DFT results

PBEsol predicts that a neutral Fe-on-Mn antisite in MnFe2Al [I4/mmm] (32-atom cell, from the pure elements) has a formation energy of 0.4 eV. PBE+D3(BJ) predicts that a neutral gallium-on-zinc antisite defect in InGaZnO₄ [R3m] (28-atom cell, chemical potentials of the pure elements) (remark: doubtful: it includes the strain energy of another functional's geometry) has a formation energy of 0.0 eV. PET-OMat-S (machine-learned potential) predicts that a neutral gallium-on-indium antisite defect in ordered In₀.₅Ga₀.₅AlO₃ [R3] (40-atom cell, chemical potentials of the pure elements) has a formation energy of -0.7 eV. PBEsol gives a neutral germanium vacancy (site 1 of 5) in ordered Ge₀.₈Si₀.₂ [I-4m2] (50-atom host supercell, Si-rich regime) a formation energy of 3.3 eV. PBEsol gives a neutral indium-on-aluminum antisite defect (site 1 of 2) in ordered In₀.₄Ga₀.₂Al₀.₄P [Cm] (30-atom cell, chemical potentials of the pure elements) a formation energy of 0.7 eV. PBE predicts that a neutral phosphorus vacancy (next to 3 Al and 1 In) in In₂AlP₃ [P3m1] (24-atom cell, chemical potentials of the pure elements) has a formation energy of 3.4 eV. PBEsol+D3(BJ)-ATM predicts that a neutral Cs interstitial in CsCu2I3 [Cmcm] (24-atom cell, from the pure elements) (remark: doubtful: it includes the strain energy of another functional's geometry) has a formation energy of -0.7 eV. PET-OMAD-S (machine-learned potential) gives a neutral zinc-on-cadmium antisite defect (site 2 of 4) in BeCd₄Zn₃Te₈ [Pm] (32-atom cell, chemical potentials of the pure elements) a formation energy of -0.1 eV. PET-OMat-S (machine-learned potential) gives a neutral hafnium vacancy (site 5 of 5) in ordered Hf₀.₉Zr₀.₁ [P-6m2] (40-atom host supercell, Zr-rich regime) a formation energy of 2.3 eV. r2SCAN+D4 gives a neutral H interstitial in CsCl-type CaTl [Pm-3m] (32-atom cell, Tl-rich) a formation energy of 0.3 eV. LAK predicts that a neutral selenium vacancy in YSeH [P-6m2] (24-atom cell, chemical potentials of the pure elements) (remark: doubtful: it includes the strain energy of another functional's geometry) has a formation energy of 4.0 eV. r²SCAN gives a neutral calcium vacancy (site 2 of 2) in Ca₃LaSi₈ [P-4m2] (24-atom cell, chemical potentials of the pure elements) a formation energy of 3.2 eV. SevenNet-0 (machine-learned potential) predicts that neutral lithium in an interstitial position in Ge₂Si₃C₃Sn₂ [P3m1] (30-atom cell, chemical potentials of the pure elements) has a formation energy of -0.1 eV. MACE-MPA-0 (machine-learned potential) gives a neutral oxygen vacancy (next to 2 Zr) in ordered PbZr₀.₅Ti₀.₅O₃ [Pm] (30-atom cell, chemical potentials of the pure elements) (remark: doubtful: it relaxed to a cell whose proportions differ from the given one's by over 8%) a formation energy of 5.3 eV. WC predicts that the neutral vacancy (site 2 of 2) in 4H-Ag [P6₃/mmc] (36-atom cell, chemical potentials of the pure elements) (remark: doubtful: it includes the strain energy of another functional's geometry) has a formation energy of 1.1 eV. PET-OMat-S (machine-learned potential) predicts that a neutral silicon vacancy (4-fold site) in RuPdSi₄ [R-3m] (24-atom cell, chemical potentials of the pure elements) has a formation energy of 0.9 eV. vdW-DF gives a neutral Mo vacancy (site 3 of 3) in WMo3S8 [Pmm2] (24-atom cell, from the pure elements) (remark: doubtful: it includes the strain energy of another functional's geometry) a formation energy of 6.0 eV. PBE predicts that the neutral nitrogen self-interstitial in WC-type NbN [P-6m2] (Nb-rich chemical potentials, 36 atoms per supercell, biaxial ε_∥ = -0.5% in (0001)) has a formation energy of 6.4 eV. PBE+D3(BJ) gives the neutral selenium self-interstitial in Se [P3₁21] (27-atom cell, chemical potentials of the pure elements) (remark: doubtful: it includes the strain energy of another functional's geometry) a formation energy of 2.1 eV. r2SCAN+rVV10 predicts that the neutral oxygen self-interstitial in antifluorite Li₂O (48-atom host supercell, Li-rich regime) (remark: doubtful: it includes the strain energy of another functional's geometry) has a formation energy of 7.4 eV. rev-vdW-DF2 gives a neutral nickel-on-cobalt antisite defect (site 1 of 2) in Co₃NiSi₈ [I4/mmm] (24-atom cell, chemical potentials of the pure elements) (remark: doubtful: it includes the strain energy of another functional's geometry) a formation energy of 0.2 eV. PBEsol gives a neutral Zn vacancy (site 4 of 4) in Zn4TeSe3 [R3m] (32-atom cell, from the pure elements) (remark: doubtful) a formation energy of 2.4 eV. r2SCAN+D3(BJ) gives a neutral O interstitial in HfZr2S6 [P-3m1] (36-atom cell, from the pure elements) a formation energy of -1.2 eV. PET-MAD-S 1.6 (machine-learned potential) predicts that a neutral Zr-on-Sn antisite in Zr6AlSn [Pm-3] (32-atom cell, from the pure elements) has a formation energy of 2.1 eV. SevenNet-0 (machine-learned potential) gives a neutral Ni vacancy in PdNi2 [P-3m1] (27-atom cell, Ni-rich) a formation energy of 1.2 eV. PBE+D4 gives a neutral selenium vacancy in BiSbSeTe₂ [P-1] (30-atom cell, chemical potentials of the pure elements) (remark: doubtful: it includes the strain energy of another functional's geometry) a formation energy of 2.1 eV. LDA gives a neutral tantalum vacancy (site 2 of 2) in ZrTa₄C₅ [C2/m] (30-atom cell, chemical potentials of the pure elements) (remark: doubtful: it includes the strain energy of another functional's geometry) a formation energy of 6.5 eV. LDA gives neutral lithium in an interstitial position in wurtzite MgTe (36-atom host supercell, Te-rich regime) (remark: doubtful: it includes the strain energy of another functional's geometry) a formation energy of 0.5 eV. PET-OMat-S (machine-learned potential) gives a neutral Ru interstitial in LaRu2As2 [I4/mmm] (25-atom cell, from the pure elements) a formation energy of 2.0 eV. PBE predicts that a neutral selenium-on-sulfur antisite defect (site 2 of 5) in Zn₆S₅Se [Cm] (24-atom cell, chemical potentials of the pure elements) has a formation energy of 0.3 eV. PBEsol predicts that a neutral N vacancy (next to 1 Al and 5 Sc) in Sc4AlN5 [C2/m] (30-atom cell, from the pure elements) has a formation energy of 3.4 eV. PBEsol predicts that a neutral oxygen vacancy (site 4 of 6) in ordered Hf₀.₂₅Zr₀.₇₅O₂ [Amm2] (24-atom cell, chemical potentials of the pure elements) has a formation energy of 6.0 eV.